First-principles data

- CoWSi (Pnma): DFT (PBE) average DOS within approximately ±0.4 eV of the Fermi level 0.688 states/eV per atom
- Zr6CO (P312): SCAN average DOS within approximately ±0.4 eV of the Fermi level 0.689 states/eV per atom
- MoNbSSe3 (P3m1): PBE+D3(BJ) average DOS within approximately ±0.4 eV of the Fermi level 0.388 states/eV per atom
- ScTaPb2Ge2 (C2): DFT (r2SCAN) average DOS within approximately ±0.4 eV of the Fermi level 0.433 states/eV per atom
- Nb2WMoS8 (Pmm2), Ta substituting for Nb (site 2 of 2), 1 in 4: optB88-vdW (remark: doubtful: the cells may differ in a second way, such as a distortion that only some of them made, so their differences needn't come from the stated change) average DOS within approximately ±0.4 eV of the Fermi level 0.373 states/eV per atom
- IrRu3O8 (C2/m): DFT (r2SCAN) average DOS within approximately ±0.4 eV of the Fermi level 0.477 states/eV per atom
- SnGe (P3m1): DFT (r2SCAN) average DOS within approximately ±0.4 eV of the Fermi level 0.108 states/eV per atom
- Cu (Fm-3m), neutral N interstitial, 27-atom cell: AM05 average DOS within approximately ±0.4 eV of the Fermi level 0.308 states/eV per atom
- MgAg2Cd (Fm-3m), neutral Ag vacancy, 32-atom cell: r²SCAN+rVV10 average DOS within approximately ±0.4 eV of the Fermi level 0.283 states/eV per atom
- ZrHfCo4Si4 (P4/mmm), Ge_Si center (site 2 of 2), 12.5% Ge doping: DFT (PBEsol) average DOS within approximately ±0.4 eV of the Fermi level 0.581 states/eV per atom
- Ga2TlLa3In3 (P3), Ge_Ga center (next to 3 In and 6 La), 1/6 substitution: DFT (PBE) average DOS within approximately ±0.4 eV of the Fermi level 0.630 states/eV per atom
- CuAuHf2Si4 (P-4m2), Ag_Cu center, 1/4 substitution: DFT (PBEsol) average DOS within approximately ±0.4 eV of the Fermi level 0.356 states/eV per atom
- rock-salt lutetium monosulfide (Fm-3m), Zr_Lu center, 1/16 substitution: DFT (r2SCAN) average DOS within approximately ±0.4 eV of the Fermi level 0.390 states/eV per atom
- Li5TiNAs2 (P4/mmm): DFT (PBEsol) average DOS within approximately ±0.4 eV of the Fermi level 0.183 states/eV per atom
- FeSiAs (F-43m), As_Si^0 center, supercell of 24 atoms: AM05 average DOS within approximately ±0.4 eV of the Fermi level 0.605 states/eV per atom
- CdPd2La2 (P4/mbm), Cd_Pd^0 center, supercell of 30 atoms: DFT (PBEsol) average DOS within approximately ±0.4 eV of the Fermi level 0.677 states/eV per atom
- Si3GeSn2 (P3m1): DFT (PBEsol) average DOS within approximately ±0.4 eV of the Fermi level 0.059 states/eV per atom
- GaSb (P4/nmm): DFT-LDA average DOS within approximately ±0.4 eV of the Fermi level 0.320 states/eV per atom
- MoCrN2 (P3m1), Mn_Cr center (site 1 of 2), 12.5% Mn doping: DFT-LDA (remark: doubtful) average DOS within approximately ±0.4 eV of the Fermi level 0.594 states/eV per atom
- Ag (silver) (Fm-3m), Mg_Ag center, 1/27 substitution: DFT (PBE) (remark: doubtful) average DOS within approximately ±0.4 eV of the Fermi level 0.260 states/eV per atom
- ScLa3Ge3 (P-6m2), Mg_Sc center, 1/4 substitution: DFT (r2SCAN) average DOS within approximately ±0.4 eV of the Fermi level 0.421 states/eV per atom
- PtGe2 (Pnnm): DFT (PBE) average DOS within approximately ±0.4 eV of the Fermi level 0.358 states/eV per atom
- GeSi7C4 (P3m1), V_Si^0 center (site 3 of 7), supercell of 36 atoms: rev-vdW-DF2 average DOS within approximately ±0.4 eV of the Fermi level 0.179 states/eV per atom
- Cu5Lu (F-43m), V_Cu^0 center (16-fold site), supercell of 24 atoms: DFT (r2SCAN) average DOS within approximately ±0.4 eV of the Fermi level 0.438 states/eV per atom
- Ga4As3Bi (Pmm2), Si_As center (site 1 of 2), 8.33% Si doping: DFT (PBEsol) average DOS within approximately ±0.4 eV of the Fermi level 0.095 states/eV per atom
- TiHfSi4 (F222), V_Si^0 center (10-fold site), supercell of 36 atoms: DFT (PBEsol) average DOS within approximately ±0.4 eV of the Fermi level 0.417 states/eV per atom
- SnTiS2Se2 (P3m1), Sn_Ti^0 center, supercell of 24 atoms: rev-vdW-DF2 average DOS within approximately ±0.4 eV of the Fermi level 0.167 states/eV per atom
- GaAlNb6 (Pm-3), Al_Ga^0 center, supercell of 32 atoms: r²SCAN+rVV10+SOC average DOS within approximately ±0.4 eV of the Fermi level 1.178 states/eV per atom
- SnMoS2Se2 (P3m1): PBE+D3(BJ) average DOS within approximately ±0.4 eV of the Fermi level 0.247 states/eV per atom
- rock-salt titanium carbide (Fm-3m), V_Ti^0 center, supercell of 32 atoms: DFT-LDA average DOS within approximately ±0.4 eV of the Fermi level 0.248 states/eV per atom
- Sn5CdO6 (Pmm2): r²SCAN+rVV10 average DOS within approximately ±0.4 eV of the Fermi level 0.114 states/eV per atom
- gamma-zirconium monohydride, V_Zr^0 center, supercell of 32 atoms: DFT (PBEsol) average DOS within approximately ±0.4 eV of the Fermi level 0.555 states/eV per atom